Calculated properties

| Crystal | Space group | System | Method | Result |
|---|---|---|---|---|
| wurtz-kesterite Li2S4SnZn | - | - | hybrid DFT (HSE06) | lattice constant a 6.398 Å; lattice constant b 6.749 Å; lattice constant c 10.22 Å; β of the conventional cell 128.7 ° |
| MoMnNi14 | P4/mmm | Cu substituting for Ni (site 1 of 5), 1 in 28 | DFT (r2SCAN) | lattice constant a 4.994 Å; lattice constant c 7.051 Å; mean distance from the doped site to its 12 nearest neighbours 2.489 Å; change in volume per atom 0.101 % |
| ZrAuZn4 | P6/mmm | - | DFT (r2SCAN) | lattice constant a 4.294 Å; lattice constant c 6.002 Å |
| O2Ti-II | Pbcn, orthorhombic | substitutional calcium impurity at the titanium site, substituted fraction x = 1/8 | DFT-PBEsol | lattice constant a 4.603 Å; lattice constant b 5.589 Å; lattice constant c 5.011 Å; mean distance from the doped site to its 6 nearest neighbours 2.256 Å; change in volume per atom 5.954 % |
| Cd8SSe7 | P3m1 | - | DFT (r2SCAN) | lattice constant a 4.317 Å; lattice constant c 28.16 Å |
| RhAu7 | Fm-3m | Ga substituting for Au (next to 12 Au), 1 in 28 | DFT (r2SCAN) | lattice constant a 8.154 Å; mean distance from the doped site to its 12 nearest neighbours 2.856 Å; change in volume per atom -0.394 % |
| cubic In2LiPt | Fm-3m, cubic | - | DFT (r2SCAN) | lattice constant a 6.544 Å |
| TaWS3Se | - | Cl substituting for S (site 1 of 3) in a sheet, 1 in 18 | DFT (r2SCAN) | lattice constant a 3.303 Å; lattice constant b 5.722 Å; height between the outermost atoms 3.272 Å; mean distance from the doped site to its 3 nearest neighbours 2.520 Å; change in area per atom -0.099 % |
| YHfCu4 | P4/mmm | Ag substituting for Cu (10-fold site), 3.12% Ag | DFT (r2SCAN) | lattice constant a 3.361 Å; lattice constant c 8.609 Å; mean distance from the doped site to its 10 nearest neighbours 2.809 Å; change in volume per atom 0.809 % |
| monoclinic AsNb2P | Cm, monoclinic | substitutional hafnium impurity at the niobium site (site 3 of 6), 5.56% Hf substitution | DFT (r2SCAN) | lattice constant a 12.14 Å; lattice constant b 3.401 Å; lattice constant c 10.20 Å; mean distance from the doped site to its 6 nearest neighbours 2.628 Å; change in volume per atom 0.634 % |
| rhombohedral FeNi2O6Rh | R3, rhombohedral | substitutional lead impurity at the rhodium site, substituted fraction x = 1/4 | DFT (r2SCAN) | lattice constant a 5.033 Å; lattice constant c 13.61 Å; mean distance from the doped site to its 6 nearest neighbours 2.158 Å; change in volume per atom 2.333 % |
| triclinic AsGa2In4N5 | P1, triclinic | - | DFT (r2SCAN) | lattice constant a 3.488 Å; lattice constant b 5.869 Å; lattice constant c 9.433 Å |